Computed values

Within DFT-r2SCAN, Na12HfO6 in R-3, No. 148 is found to have a computed band gap of 0.0 eV.
Within HSEsol, Ba3GaN3 in Pnma, No. 62 is found to have a computed band gap of 1.9 eV.